stannite-type Cu$_{2}$HgSiTe$_{4}$
functional: HSE06 hybrid DFT
magnetization M: 0.00 μB per atom

Ag$_{3}$Au$_{2}$Sn [Fddd]
functional: DFT (PBEsol)
magnetization M: 0.00 μB per atom

Au$_{2}$HfIn [Fm$\bar{3}$m]
functional: DFT (PBEsol)
magnetization M: 0.00 μB per atom

germanium disulfide-II
functional: DFT (PBEsol)
magnetization M: 0.00 μB per atom